K2PdF8 in C2/m
functional: HSE06 hybrid DFT
sizes of the largest moments within atomic spheres (F): 0.48 μB
sizes of the largest moments within atomic spheres (Pd): 0.43 μB

Ca3Ag5F12 in P-62m, #189
functional: HSE06 hybrid DFT
sizes of the largest moments within atomic spheres (Ag): 0.22 μB